Computed values

* Zn2Rh5Y2Sb in P4/mbm: r2SCAN interband part of Im ε(ω) at a photon energy of 0.5 eV 47, interband part of Im ε(ω) at a photon energy of 0.75 eV 37, interband part of Im ε(ω) at a photon energy of 1 eV 38, interband part of Im ε(ω) at a photon energy of 1.25 eV 34, interband part of Im ε(ω) at a photon energy of 1.5 eV 27, interband part of Im ε(ω) at a photon energy of 2 eV 19
* Cu3Ag in C2/m: r2SCAN interband part of Im ε(ω) at a photon energy of 0.5 eV 50, interband part of Im ε(ω) at a photon energy of 0.75 eV 19, interband part of Im ε(ω) at a photon energy of 1 eV 7.2, interband part of Im ε(ω) at a photon energy of 1.25 eV 4.1, interband part of Im ε(ω) at a photon energy of 1.5 eV 2.8, interband part of Im ε(ω) at a photon energy of 2 eV 6.9
* ZrScCS in P63mc: r2SCAN interband part of Im ε(ω) at a photon energy of 3 eV 9.1, interband part of Im ε(ω) at a photon energy of 5 eV 8.1
* Cu8BaAs4 in I4/m: r2SCAN interband part of Im ε(ω) at a photon energy of 3 eV 14, interband part of Im ε(ω) at a photon energy of 5 eV 7.2
* InTeS2 in R-3m: r²SCAN+rVV10 interband part of Im ε(ω) at a photon energy of 0.5 eV 0.81, interband part of Im ε(ω) at a photon energy of 0.75 eV 1.7, interband part of Im ε(ω) at a photon energy of 1 eV 6.4, interband part of Im ε(ω) at a photon energy of 1.25 eV 7.2, interband part of Im ε(ω) at a photon energy of 1.5 eV 6.4, interband part of Im ε(ω) at a photon energy of 2 eV 3.0
* Ga2Pd8Hf in C2/m: r2SCAN interband part of Im ε(ω) at a photon energy of 0.5 eV 87, interband part of Im ε(ω) at a photon energy of 0.75 eV 54, interband part of Im ε(ω) at a photon energy of 1 eV 40, interband part of Im ε(ω) at a photon energy of 1.25 eV 30, interband part of Im ε(ω) at a photon energy of 1.5 eV 23, interband part of Im ε(ω) at a photon energy of 2 eV 19
* La2Pd5Ga4 in Fmmm: r2SCAN interband part of Im ε(ω) at a photon energy of 0.5 eV 80, interband part of Im ε(ω) at a photon energy of 0.75 eV 68, interband part of Im ε(ω) at a photon energy of 1 eV 39, interband part of Im ε(ω) at a photon energy of 1.25 eV 20, interband part of Im ε(ω) at a photon energy of 1.5 eV 18, interband part of Im ε(ω) at a photon energy of 2 eV 13
* In11Y3 in Immm: r2SCAN interband part of Im ε(ω) at a photon energy of 0.5 eV 122, interband part of Im ε(ω) at a photon energy of 0.75 eV 75, interband part of Im ε(ω) at a photon energy of 1 eV 65, interband part of Im ε(ω) at a photon energy of 1.25 eV 47, interband part of Im ε(ω) at a photon energy of 1.5 eV 39, interband part of Im ε(ω) at a photon energy of 2 eV 28